At the HSE level, an interstitial argon atom (Ar(i)) in α-MoO3 (remark: a lower state may be missing; the carriers may be the host's own; a less sure level; the host's gap is unsure; this method missed its lab check) shows a transition level above valence band (+2/0) of 1.70 eV and a transition level below conduction band (+2/0) of 1.82 eV. At the ωB97X-D3(BJ) level, gaseous PtCp(OH)3 shows a dipole moment of 5.32 D.